DFT results

Task: estimate the HSE06 result for the (110) surface plane of IrMgZn [I4mm] (4.4 Å thick film).
Answer: electronic DOS in a window of about ±0.2 eV centered on the Fermi energy 0.502 states/eV per atom

Q: What does PBEsol give for the (101̄0) surface plane of GaYZn₂ [P6₃/mmc] (11.1 Å thick film)?
A: The surface energy σ is 1.44 J/m².

Q: What does PET-OMat-S (machine-learned potential) give for Ag₃LaMg₃Y₂ [Amm2]?
A: The formation energy is -0.28 eV atom⁻¹.

Q: What does HSE06 give for In₃PtZr₄ [P4/mmm]?
A: The mean atomic volume is 20.9 Å³/atom.

Q: What does PBEsol give for the (0001) surface plane of hcp barium [P6₃/mmc] (3.6 Å thick film)?
A: The surface energy σ is 0.41 J/m².

Q: What does OFR2 give for Cd₃Mg₂STe₄ [Imm2]?
A: The me* is 0.14 m_e.

Q: What does optB86b-vdW give for NbP₂Ta [Pc]?
A: The computed occupied-unoccupied gap is 0.000 eV.

Q: What does MACE-MPA-0 (machine-learned potential) give for Au₃TiZn₃ [R3̄]?
A: The min. optical phonon freq. at Γ (imag. as negative) is 38.01 1/cm.

Q: What does r2SCAN+SOC give for a neutral carbon interstitial defect in CaScSe₂ [P4/nmm] (32-atom simulation cell, with respect to the elemental phases) (remark: doubtful: it includes the strain energy of another functional's geometry)?
A: The E_f is 2.08 eV.

Task: estimate the BLYP result for the (111) surface of Tl2ReCl6 [Fm-3m] (22.5 Å film) (remark: not the ground state).
Answer: net magnetization 0.33 μB/atom

Q: What does PET-OMAD-S+D3(BJ) (machine-learned potential) give for Ag₂HgS₃SnTe [Cm]?
A: The shear modulus (VRH average) is 12.45 GPa, the E_Hill is 33.97 GPa, the isotropic Poisson ratio (VRH) is 0.364, the longitudinal wave velocity of the polycrystalline aggregate is 3.009 km s⁻¹, the polycrystalline shear wave velocity is 1.393 km s⁻¹ and the θD^el is 160.7 K.

Q: What does PBEsol give for a (001)-cut slab of Ge₆NbTi₂ (~14 Å slab cut parallel to {0001} of the hexagonal parent structure, with Zr occupying the outermost Ti sites)?
A: The workfunction is 3.61 eV.